First-principles data

| Formula | Symmetry | Method | Cell volume per atom [Å³ per atom] |
|---|---|---|---|
| Cd₂F₆KRb | P4/mmm | GGA-PBEsol | 17 |